Calculated properties

## ordered In0.5AlGa0.5O3 (No. 146), ε_biax = +3% in the (0001) plane
PBE results
out-of-plane strain ε⊥ for the (0001) orientation: -1.797 %

## beta-Nb2N, ε_biax = -2.4% in the (0001) plane
PBEsol results
out-of-plane strain ε⊥ for the (0001) orientation: 2.104 %

## LiBSe2 (No. 156), ε_biax = -1.5% in the (0001) plane
LDA results
out-of-plane strain ε⊥ for the (0001) orientation: 0.588 %

## Sc (R-3m), +1% biaxial strain in the (0001) plane
PBEsol results
out-of-plane strain ε⊥ for the (0001) orientation: -0.544 %

## GeSi9 (R3m), -2.25% biaxial strain in the (0001) plane
PBE results
out-of-plane strain ε⊥ for the (0001) orientation: 0.950 %

## ordered CdSe0.5Te0.5 (No. 156), ε_biax = -3% in the (0001) plane
PBE results
out-of-plane strain ε⊥ for the (0001) orientation: 2.359 %

## Ti3Co3GeSi2 (P-62m), -1.6% biaxial strain in the (0001) plane
PBE results
out-of-plane strain ε⊥ for the (0001) orientation: 1.535 %

## SnSb2S2Te2 (R3m), -2.4% biaxial strain in the (0001) plane
rev-vdW-DF2 results
out-of-plane strain ε⊥ for the (0001) orientation: 2.708 %